Relaxed structures from a DFT study of these cases:
- C on O's site with added H near the interface of amorphous HfO2 on amorphous InGaZnO4
- C on O's site near the interface of amorphous HfO2 on amorphous InGaZnO4

They can include metastable forms and reference structures, such as a clean host or a free molecule. Learned potentials proposed many of the starting structures, and made any amorphous part.

A periodic cell (CGa20HHf40In20O159Zn20, charge +3), relaxed in r2SCAN:
261
Lattice="11 0 0 0 11 0 0 0 26.3517" pbc="T T T"
O 7.799 0.978 0.044
O 5.988 8.352 0.03
In 1.669 9.254 0.123
O 5.186 0.03 0.419
O 4.344 5.83 0.569
H 9.84 5.905 0.706
O 3.346 8.246 0.675
In 9.47 2.252 0.805
Ga 1.248 4.177 0.891
O 8.422 7.347 0.946
O 10.907 7.912 0.95
Zn 5.31 1.935 0.965
Zn 6.1 6.741 1.196
C 9 6.314 1.318
O 7.649 9.727 1.568
In 2.029 0.983 1.777
O 6.772 5.029 1.804
In 4.894 9.46 1.756
In 9.758 9.864 1.769
O 0.839 10.256 1.8
O 1.467 5.555 2.015
Zn 7.293 0.519 2.093
O 1.077 2.858 2.23
O 3.803 2.058 2.267
O 6.676 2.295 2.407
In 3.396 6.511 2.376
Ga 0.432 7.036 2.48
O 9.347 0.903 2.561
O 9.243 3.645 2.738
Ga 8.364 5.258 2.81
O 5.246 7.619 2.764
O 3.292 10.398 2.786
Zn 5.74 3.821 3.046
O 1.858 7.906 3.123
O 5.895 10.684 3.401
Zn 2.873 3.171 3.544
O 4.181 4.722 3.573
Ga 1.745 9.693 3.58
Zn 4.346 0.765 3.736
O 10.31 6.173 3.678
In 0.073 4.032 3.811
O 10.114 9.294 3.811
Zn 8.15 2.389 3.911
O 1.265 0.574 4.066
O 7.728 5.976 4.436
In 10.233 0.416 4.58
In 5.692 7.319 4.764
In 9.164 7.692 4.758
O 1.8 4.041 4.897
O 3.579 6.898 4.892
Ga 6.889 10.367 4.878
O 6.689 3.328 4.961
O 7.295 8.618 5.067
O 8.186 0.704 5.198
O 10.193 2.675 5.162
O 3.696 1.799 5.253
O 2.126 9.491 5.434
In 3.54 4.952 5.654
Ga 7.208 4.826 5.876
In 2.014 0.631 6.111
Zn 5.355 2.176 6.085
O 5.648 5.743 6.23
Ga 2.987 8.062 6.166
O 5.935 0.132 6.271
O 10.964 10.739 6.474
O 9.911 7.579 6.648
O 4.777 8.481 6.678
Ga 10.659 3.092 6.914
Zn 0.413 8.829 6.916
Ga 7.744 1.027 7.089
O 8.297 4.923 7.346
O 1.828 7.44 7.414
O 0.035 4.795 7.491
Ga 4.892 10.159 7.463
O 1.005 1.94 7.591
O 6.466 2.308 7.64
O 3.282 4.546 7.631
O 9.197 2.204 7.736
Ga 9.714 6.111 7.7
O 3.156 10.74 7.701
Zn 5.592 6.999 7.765
O 8.467 10.601 7.998
Zn 1.7 5.626 8.193
In 10.39 0.429 8.439
O 7.253 7.276 8.685
In 7.803 3.492 8.928
O 0.604 9.575 8.857
O 5.793 10.45 8.996
Zn 2.014 2.3 9.177
Ga 4.206 4.553 9.325
O 4.534 6.465 9.268
In 7.581 9.218 9.255
Ga 2.396 10.029 9.281
O 10.283 6.706 9.392
Zn 5.491 1.403 9.451
O 3.938 2.685 9.539
O 6.108 4.493 10.018
O 3.674 8.929 9.982
O 2.411 5.426 10.132
Ga 10.905 8.388 10.13
O 7.18 1.965 10.242
O 2.148 0.499 10.288
O 10.089 0.958 10.401
O 9.014 4.003 10.583
In 6.348 6.616 10.575
Ga 3.173 7.173 10.563
O 9.269 9.084 10.611
Ga 9.635 5.718 10.83
O 1.348 2.78 10.95
O 1.424 7.945 11.082
O 6.49 8.791 11.069
Ga 4.925 9.844 11.135
O 5.059 0.669 11.297
In 8.306 0.661 11.358
Zn 0.641 0.626 11.565
In 3.395 1.848 11.583
O 8.184 6.466 11.646
Zn 6.772 3.357 11.7
Ga 1.717 4.423 11.666
O 0.005 5.212 11.929
O 4.558 6.761 11.886
O 3.526 3.934 12.108
In 9.859 3.233 12.445
O 0.268 9.948 12.549
In 8.588 8.471 12.574
O 4.223 9.405 12.794
O 7.928 2.18 12.87
Ga 4.475 5.239 12.891
Ga 1.066 8.335 12.978
O 8.045 10.517 13.021
O 6.204 4.546 13.149
O 10.779 1.561 13.192
O 2.645 1.009 13.324
O 2.019 6.691 13.446
O 10.397 7.486 13.351
Zn 5.521 8.256 13.504
O 1.204 3.921 13.594
Zn 7.768 5.814 13.733
O 7.224 7.647 13.866
O 9.387 4.603 13.989
Zn 10.29 10.72 13.96
Hf 0.227 5.725 14.127
Zn 3.274 10.32 14.156
Hf 1.433 2.123 14.46
Hf 7.423 0.963 14.613
O 4.258 5.505 14.719
O 1.849 8.854 14.744
O 5.658 2.247 15.04
Hf 2.992 7.121 15.268
O 4.711 8.202 15.331
Hf 5.683 4.226 15.374
O 8.975 10.879 15.383
O 0.672 0.311 15.52
O 8.432 2.358 15.713
O 7.342 5.219 15.699
O 6.096 10.822 15.719
O 2.882 2.611 15.839
O 1.647 5.648 15.832
O 0.096 2.793 15.93
O 10.195 6.022 15.909
O 3.357 10.72 16.063
Hf 9.192 4.266 16.184
Hf 4.522 1.259 16.493
Hf 10.002 1.156 16.567
Hf 1.315 9.729 16.708
Hf 5.84 9.037 16.764
O 7.512 8.034 16.935
O 2.402 7.846 17.141
O 10.803 8.266 17.134
O 5.384 4.249 17.312
Hf 0.592 6.413 17.43
Hf 1.766 3.353 17.466
O 10.885 4.342 17.647
O 10.484 10.61 17.84
O 5.083 7.391 17.917
O 5.854 1.438 18.02
O 8.312 4.617 17.965
Hf 6.756 6.109 18.105
Hf 9.042 8.752 18.137
O 3.474 2.26 18.248
O 9.341 1.998 18.303
O 2.267 10.242 18.355
O 5.117 9.892 18.542
O 2.112 5.137 18.557
O 7.972 10.409 18.563
O 1.03 1.989 18.667
Hf 3.555 8.475 19.006
Hf 5.235 3.178 19.093
O 8.089 7.188 19.203
Hf 9.814 3.812 19.291
O 10.573 6.118 19.322
Hf 9.683 0.448 19.628
Hf 6.314 0.219 19.722
Hf 2.546 0.834 19.65
O 5.836 5.262 19.672
O 1.678 7.762 19.692
O 9.982 8.869 19.989
O 6.847 2.451 20.151
Hf 1.378 5.775 20.349
O 4.554 1.232 20.36
O 8.613 4.795 20.545
O 0.517 0.178 20.6
O 2.991 9.901 20.623
O 4.159 3.787 20.73
O 0.415 4.048 20.744
O 4.293 7.573 20.705
O 9.665 2.224 20.788
O 8.142 0.111 20.931
Hf 9.234 6.737 20.902
Hf 0.804 9.123 21.026
O 2.274 1.999 21.369
Hf 4.676 5.623 21.472
O 5.997 9.925 21.473
Hf 7.558 3.502 21.693
Hf 0.394 2.302 21.848
O 0.158 7.025 21.751
O 7.852 7.845 21.919
O 2.556 5.894 21.968
Hf 4.173 9.207 22.234
Hf 4.145 2.266 22.255
O 6.492 5.163 22.275
Hf 7.891 9.81 22.395
O 10.099 9.63 22.545
O 2.085 8.63 22.597
O 4.033 0.19 22.827
O 8.985 5.691 22.83
O 6.183 2.331 22.863
O 4.187 4.243 23.146
O 8.7 2.971 23.275
O 5.254 7.548 23.257
O 0.72 0.908 23.437
Hf 1.486 6.919 23.406
O 0.438 3.468 23.574
Hf 7.224 6.62 23.555
O 8.555 0.221 23.901
O 3.325 2.114 24.262
Hf 10.453 10.59 24.275
Hf 9.709 4.495 24.368
O 7.996 8.48 24.422
O 6.184 0.027 24.466
Hf 7.359 1.864 24.499
O 3.782 9.257 24.543
O 10.96 6.223 24.631
O 2.928 6.234 24.672
Hf 4.139 0.204 24.842
O 0.5 8.774 24.788
Hf 1.286 2.192 24.97
O 5.816 5.73 24.964
Hf 4.125 4.319 25.082
O 8.426 5.973 25.216
Hf 4.441 7.433 25.288
Hf 9.746 7.641 25.502
O 5.63 2.978 25.697
O 8.367 3.388 25.677
O 10.792 1.131 25.866
Hf 7.312 9.966 25.868
O 9.446 9.712 25.994
O 2.359 0.38 26.05
O 2.496 3.562 26.103
O 10.827 3.764 26.176
Zn 6.923 4.564 26.208

A periodic cell (CGa20HHf40In20O159Zn20, net moment 1 μB), relaxed in r2SCAN:
261
Lattice="11 0 0 0 11 0 0 0 26.3517" pbc="T T T"
O 7.893 0.989 0.021
O 6.085 8.365 0.152
O 4.437 5.695 0.329
O 5.309 0.03 0.393
O 10.689 7.359 0.418
H 9.696 5.596 0.634
O 3.451 8.231 0.603
Ga 1.072 4.588 0.819
C 10.695 6.051 0.765
In 9.543 2.3 0.883
Zn 5.234 1.966 1.064
O 7.788 9.682 1.596
O 0.79 9.963 1.631
Zn 7.025 7.575 1.734
In 9.854 9.083 1.691
O 0.699 2.755 1.829
O 7.18 5.516 1.773
In 4.803 9.567 1.785
In 1.835 0.949 1.913
In 3.648 6.572 2.042
Zn 7.393 0.547 2.118
O 3.679 2.074 2.325
O 6.667 2.425 2.272
O 2.14 5.103 2.315
O 9.249 3.766 2.617
O 8.83 7.398 2.552
O 9.229 1.084 2.705
Ga 8.841 5.545 2.771
O 5.292 7.797 2.803
O 3.13 10.335 2.774
Zn 6.163 4.148 2.867
O 1.998 7.62 3.095
Zn 3.272 3.723 3.223
O 5.877 10.79 3.323
O 4.697 5.188 3.483
Ga 1.543 9.4 3.521
In 0.091 3.57 3.691
Zn 4.193 0.741 3.771
O 10.441 9.239 3.834
Zn 8.183 2.42 3.88
O 1.161 0.509 3.983
O 10.65 5.789 4.039
Ga 1.512 6.042 4.001
In 10.146 0.288 4.539
O 7.863 5.833 4.5
O 1.879 4.028 4.636
In 5.813 6.954 4.605
In 9.256 7.634 4.661
Ga 6.795 10.22 4.81
O 7.285 8.486 4.913
O 6.811 3.223 4.988
O 8.145 0.498 5.2
O 10.134 2.545 5.185
O 2.809 6.318 5.388
O 1.934 9.25 5.412
O 3.74 1.216 5.52
Ga 7.254 4.735 5.895
In 3.587 4.407 6.048
In 1.917 0.423 6.094
Zn 5.199 2.385 6.118
O 5.694 5.72 6.268
Ga 2.814 7.895 6.307
O 6.01 10.848 6.348
O 10.885 10.726 6.49
O 9.858 7.554 6.637
O 4.611 8.308 6.63
Ga 10.594 3.068 6.906
Ga 7.64 0.85 7.015
Zn 0.294 8.844 6.967
O 8.255 4.876 7.436
Ga 4.751 10.031 7.397
O 0.002 4.773 7.506
O 0.95 1.91 7.573
O 6.438 2.149 7.647
O 9.155 2.159 7.715
Ga 9.671 6.072 7.668
O 3.001 10.506 7.74
Zn 5.463 6.916 7.785
O 1.74 7.609 7.775
O 2.938 4.399 8.114
O 8.439 10.618 8.148
Zn 1.572 5.765 8.374
In 10.358 0.506 8.486
O 7.138 7.249 8.709
Zn 2.116 2.692 8.87
In 7.78 3.356 8.902
O 0.422 9.642 8.915
O 5.645 10.283 8.988
In 7.487 9.18 9.245
Ga 2.275 9.855 9.335
Zn 5.55 1.236 9.375
O 4.491 6.289 9.374
O 10.187 6.711 9.408
O 4.036 2.484 9.461
Ga 4.262 4.384 9.6
O 3.657 8.809 9.993
O 6.169 4.407 10.095
Ga 10.782 8.402 10.137
O 7.178 1.862 10.279
O 2.093 5.684 10.329
O 2.133 0.229 10.496
O 10.025 1.046 10.496
O 8.972 3.961 10.555
In 6.339 6.574 10.579
Ga 3.132 7.164 10.659
O 9.161 9.118 10.677
O 1.47 2.779 10.758
Ga 9.594 5.666 10.821
O 1.33 8.151 11.105
O 6.463 8.765 11.13
Ga 4.873 9.802 11.089
O 5.102 0.602 11.316
In 8.248 0.516 11.38
In 3.349 1.716 11.392
Zn 0.573 0.542 11.551
Ga 1.692 4.388 11.595
Zn 6.735 3.254 11.698
O 3.705 4.013 11.66
O 8.17 6.432 11.679
O 10.911 5.072 11.965
O 4.588 6.766 11.961
In 9.767 3.166 12.384
In 8.579 8.466 12.634
O 0.097 9.97 12.653
Ga 4.494 5.162 12.83
O 4.16 9.362 12.764
O 7.92 2.132 12.907
Ga 1.004 8.396 12.98
O 10.874 1.642 13.2
O 6.217 4.492 13.174
O 8.076 10.514 13.155
O 2.79 1.112 13.333
O 10.383 7.434 13.344
O 1.977 6.751 13.412
Zn 5.498 8.186 13.391
O 1.482 3.991 13.5
Zn 7.79 5.79 13.698
O 7.205 7.617 13.892
O 9.408 4.559 14.02
Hf 0.244 5.702 14.079
Zn 3.325 10.368 14.112
Zn 10.285 10.832 14.066
Hf 1.522 2.193 14.399
O 4.214 5.461 14.644
Hf 7.494 1.012 14.682
O 1.853 8.91 14.715
O 5.736 2.301 15.086
Hf 2.993 7.145 15.189
O 4.735 8.176 15.273
Hf 5.693 4.279 15.37
O 9.042 10.975 15.525
O 0.745 0.393 15.556
O 7.357 5.273 15.725
O 6.12 10.867 15.696
O 8.525 2.424 15.78
O 2.962 2.663 15.821
O 1.673 5.657 15.804
O 0.2 2.906 15.879
O 10.237 6.07 15.883
O 3.414 10.73 16.04
Hf 9.217 4.336 16.197
Hf 4.552 1.302 16.481
Hf 10.132 1.275 16.663
Hf 5.862 9.072 16.668
Hf 1.376 9.772 16.674
O 7.586 8.188 16.88
O 2.453 7.88 17.065
O 10.847 8.334 17.124
O 5.382 4.315 17.305
Hf 1.8 3.419 17.405
Hf 0.63 6.466 17.4
O 10.893 4.384 17.658
O 5.15 7.438 17.865
O 10.494 10.666 17.896
O 5.874 1.496 17.993
O 8.333 4.693 18.01
Hf 6.815 6.17 18.103
Hf 9.086 8.873 18.107
O 3.504 2.342 18.235
O 2.293 10.273 18.343
O 9.406 2.088 18.385
O 1.079 1.938 18.479
O 2.141 5.202 18.503
O 5.176 9.949 18.47
O 8.012 10.508 18.612
Hf 3.671 8.518 18.944
Hf 5.266 3.24 19.075
O 8.152 7.289 19.145
Hf 9.82 3.95 19.347
O 10.61 6.196 19.299
Hf 2.587 0.915 19.606
O 5.902 5.324 19.645
O 1.776 7.795 19.559
Hf 6.342 0.285 19.72
Hf 9.667 0.512 19.698
O 10.031 8.967 20.034
O 6.904 2.502 20.087
O 4.584 1.325 20.322
Hf 1.397 5.806 20.306
O 0.507 0.224 20.635
O 0.513 4.047 20.641
O 4.34 7.637 20.631
O 3.049 9.98 20.567
O 4.199 3.873 20.703
O 8.744 4.956 20.715
O 9.636 2.334 20.877
Hf 9.269 7.025 20.925
Hf 1.004 9.133 20.85
O 8.149 0.151 21.003
O 2.305 2.054 21.309
O 5.916 10.068 21.434
Hf 4.72 5.715 21.463
O 0.292 7.18 21.629
Hf 7.589 3.537 21.664
O 7.691 8.049 21.765
Hf 0.428 2.333 21.867
O 2.617 5.955 21.893
Hf 4.158 2.385 22.25
O 6.571 5.233 22.198
Hf 4.174 9.321 22.263
O 2.154 8.753 22.511
Hf 7.693 9.952 22.552
O 4.038 0.306 22.849
O 6.218 2.398 22.815
O 9.088 6.3 22.908
O 4.239 4.335 23.125
O 5.161 7.554 23.137
O 9.784 9.251 23.062
O 0.709 0.957 23.436
O 8.64 3.284 23.355
Hf 7.161 6.753 23.439
Hf 1.647 7 23.36
O 0.434 3.515 23.49
O 8.671 0.507 23.799
O 3.255 2.245 24.212
O 7.596 8.632 24.312
O 6.299 0.065 24.365
O 0.107 6.218 24.369
Hf 10.423 10.743 24.382
Hf 9.756 4.585 24.48
Hf 7.349 2.031 24.595
O 3.026 6.373 24.62
O 3.931 9.374 24.576
Hf 9.78 7.796 24.688
O 0.683 8.894 24.707
O 5.93 5.774 24.831
Hf 4.243 0.394 24.857
Hf 1.261 2.295 25.022
Hf 4.134 4.305 25.109
O 8.502 6.221 25.216
Hf 4.618 7.423 25.3
O 5.47 2.713 25.583
O 8.261 3.548 25.789
O 10.848 1.044 25.922
O 10.808 3.603 25.918
O 9.388 9.523 25.875
Hf 7.292 10.001 25.914
O 2.359 3.817 26.022
O 2.484 0.495 26.102
Zn 7.115 5.095 26.269
In 1.889 9.375 26.291

A periodic cell (CGa20HHf40In20O159Zn20, charge +4, net moment 1 μB), relaxed in r2SCAN:
261
Lattice="11 0 0 0 11 0 0 0 26.3517" pbc="T T T"
O 7.852 0.998 0.112
O 6.04 8.361 0.224
O 5.192 0.01 0.428
O 4.368 5.67 0.419
C 10.943 6.255 0.558
Ga 1.06 4.51 0.791
O 3.415 8.206 0.774
In 9.595 2.257 0.914
Zn 5.066 1.916 1.01
O 0.326 7.384 0.969
H 7.156 2.996 1.457
O 7.807 9.686 1.61
In 9.839 9.04 1.726
O 0.818 9.934 1.724
O 0.722 2.62 1.751
O 7.119 5.406 1.844
Zn 6.954 7.471 1.776
In 1.863 0.845 1.937
In 4.768 9.563 1.901
Zn 7.436 0.544 2.123
O 6.588 2.594 2.133
In 3.573 6.502 2.172
O 1.983 5.066 2.3
O 3.661 2 2.358
O 8.771 7.361 2.519
O 9.332 3.754 2.635
O 9.17 1.131 2.871
Ga 8.83 5.511 2.896
O 5.256 7.729 2.904
O 3.101 10.354 2.994
Zn 3.072 3.631 3.115
Zn 6.074 4.28 3.137
O 5.908 10.937 3.219
O 2.022 7.498 3.262
Ga 1.551 9.241 3.524
In 0.156 3.068 3.712
O 4.408 5.011 3.71
O 10.451 9.251 3.857
Zn 4.173 0.804 3.961
O 1.026 1.014 4.098
Zn 8.286 2.507 4.072
Ga 1.288 5.942 4.07
O 10.438 5.94 4.06
O 1.704 4.071 4.615
O 7.702 5.905 4.552
In 10.09 0.202 4.656
In 9.209 7.667 4.695
In 5.778 7.161 4.827
Ga 6.697 10.352 4.801
O 6.713 3.28 4.902
O 7.271 8.648 5.009
O 9.916 2.679 5.308
O 8.052 0.5 5.412
O 1.928 9.406 5.374
O 3.628 2.179 5.452
O 2.465 6.292 5.559
O 5.213 0.001 5.72
In 3.493 4.452 5.854
Ga 7.186 4.753 5.938
In 1.905 0.635 6.093
Zn 5.438 2.05 6.078
Ga 2.691 7.955 6.249
O 5.512 5.574 6.276
O 4.57 8.23 6.499
O 10.904 10.835 6.559
O 9.794 7.648 6.687
Ga 10.576 3.222 6.957
Zn 0.193 8.945 7.063
Ga 8.006 0.95 7.235
Ga 4.679 10.008 7.199
O 8.269 4.857 7.409
O 0.977 2.051 7.528
O 0.006 4.911 7.528
O 6.592 2.113 7.58
Ga 9.613 6.159 7.724
O 2.995 10.601 7.66
Zn 5.415 6.878 7.785
O 1.786 7.786 7.841
O 9.284 2.238 7.91
O 3.079 4.455 7.916
Zn 1.654 5.838 8.255
O 8.678 10.683 8.346
O 5.938 10.37 8.425
O 7.158 7.222 8.6
In 10.59 0.659 8.715
Zn 2.223 2.828 8.746
In 7.778 3.414 8.973
O 0.386 9.669 8.952
In 7.557 9.158 9.144
Ga 2.272 9.811 9.238
Zn 5.601 1.166 9.269
O 4.119 2.508 9.331
O 4.521 6.284 9.37
O 10.164 6.765 9.451
Ga 4.35 4.384 9.58
O 3.703 8.832 9.894
O 6.224 4.43 10.1
O 2.11 5.7 10.213
Ga 10.781 8.429 10.197
O 7.179 1.826 10.281
O 2.004 0.238 10.352
In 6.397 6.613 10.548
O 1.536 2.829 10.603
O 8.979 3.974 10.586
Ga 3.155 7.17 10.598
O 10.071 1.163 10.703
O 9.153 9.164 10.725
Ga 9.642 5.662 10.854
O 5.005 0.502 11.049
O 6.445 8.804 10.954
O 1.383 8.167 11.108
Ga 4.835 9.719 11.132
In 3.309 1.684 11.227
In 8.247 0.427 11.374
O 3.759 4.026 11.55
Ga 1.748 4.404 11.503
O 8.207 6.463 11.649
Zn 0.617 0.395 11.661
Zn 6.809 3.219 11.726
O 10.967 4.999 11.944
O 4.616 6.775 11.919
In 9.854 3.028 12.287
In 8.69 8.466 12.712
O 0.033 9.855 12.704
Ga 4.533 5.151 12.76
O 4.206 9.315 12.792
O 7.987 2.081 12.911
Ga 1.04 8.317 12.992
O 2.854 1.045 13.209
O 10.992 1.595 13.245
O 6.247 4.468 13.164
O 8.071 10.481 13.199
O 10.434 7.327 13.325
O 1.61 3.958 13.412
O 2.003 6.684 13.402
Zn 5.546 8.122 13.397
Zn 7.85 5.738 13.606
O 7.249 7.549 13.842
O 9.422 4.51 13.993
Hf 0.283 5.588 14.051
Zn 3.355 10.348 14.108
Zn 10.413 10.828 14.155
Hf 1.669 2.193 14.333
O 4.222 5.412 14.578
Hf 7.613 0.986 14.704
O 1.91 8.868 14.69
O 5.858 2.287 15.085
Hf 3.025 7.071 15.158
O 4.755 8.107 15.236
Hf 5.69 4.245 15.324
O 0.866 0.365 15.559
O 9.161 10.982 15.595
O 6.178 10.883 15.683
O 8.676 2.424 15.807
O 3.12 2.657 15.769
O 0.397 2.904 15.809
O 7.321 5.287 15.79
O 1.723 5.559 15.812
O 10.282 6.032 15.86
O 3.535 10.659 16.041
Hf 9.178 4.363 16.182
Hf 4.636 1.275 16.445
O 7.614 8.416 16.637
Hf 5.816 9.098 16.606
Hf 1.422 9.72 16.631
Hf 10.299 1.338 16.707
O 2.493 7.813 17.045
O 10.894 8.314 17.046
Hf 1.859 3.41 17.326
O 5.388 4.272 17.291
Hf 0.658 6.43 17.353
O 10.863 4.272 17.642
O 5.189 7.396 17.822
Hf 9.077 8.968 17.859
O 10.507 10.649 17.887
O 5.901 1.443 18.013
Hf 6.709 6.026 18.019
O 8.308 4.628 18.06
O 3.519 2.298 18.227
O 1.108 1.84 18.3
O 2.311 10.203 18.325
O 9.442 2.041 18.437
O 2.121 5.161 18.504
O 5.179 9.88 18.499
O 8.002 10.514 18.62
O 8.139 7.312 18.892
Hf 3.666 8.437 18.899
Hf 5.274 3.166 19.065
O 10.582 6.124 19.206
Hf 9.777 3.904 19.341
Hf 2.569 0.876 19.538
O 1.753 7.725 19.518
O 5.861 5.239 19.618
Hf 6.32 0.192 19.706
Hf 9.629 0.451 19.689
O 10.005 8.959 19.92
O 6.903 2.48 20.133
O 4.586 1.239 20.334
Hf 1.33 5.746 20.282
O 3.032 9.907 20.526
O 0.486 0.201 20.606
O 0.502 3.958 20.618
Hf 9.243 7.075 20.567
O 4.31 7.538 20.607
O 4.136 3.759 20.67
Hf 0.974 9.088 20.764
O 9.579 2.304 20.935
O 8.799 4.999 20.86
O 8.136 0.079 21.042
O 2.291 1.958 21.309
Hf 4.608 5.569 21.379
O 0.177 7.158 21.541
O 5.936 9.912 21.465
Hf 7.613 3.478 21.695
O 7.839 7.855 21.835
Hf 0.409 2.26 21.86
O 2.547 5.902 21.875
Hf 4.141 2.277 22.246
O 6.477 5.178 22.162
Hf 4.101 9.265 22.175
O 2.061 8.727 22.475
Hf 7.694 9.915 22.574
O 4.021 0.19 22.853
O 6.207 2.363 22.858
O 4.172 4.263 23.107
O 9.723 9.196 23.076
O 4.97 7.571 23.206
Hf 6.842 6.773 23.307
Hf 1.611 6.97 23.325
O 8.626 3.175 23.427
O 0.688 0.858 23.458
O 0.405 3.402 23.536
O 8.599 0.381 23.905
O 10.956 6.176 24.064
O 8.505 6.068 24.153
O 3.286 2.141 24.26
O 7.512 8.574 24.332
Hf 10.413 10.672 24.415
O 6.215 0.072 24.466
Hf 9.79 4.463 24.525
Hf 7.302 2.015 24.636
Hf 9.629 7.771 24.568
O 2.932 6.324 24.676
O 3.709 9.286 24.732
O 0.587 8.749 24.762
Hf 4.15 0.24 24.877
O 5.873 5.822 24.912
Hf 1.27 2.182 25.057
Hf 4.062 4.299 25.09
Hf 4.506 7.392 25.444
O 5.537 2.926 25.696
O 10.767 0.974 25.927
O 8.236 3.57 25.863
O 9.35 9.357 25.91
O 10.828 3.552 25.98
O 2.351 3.734 26.019
Hf 7.258 9.962 25.96
O 2.385 0.444 26.123
Zn 6.838 4.89 26.348
O 9.793 6.161 26.325
In 1.844 9.259 26.315
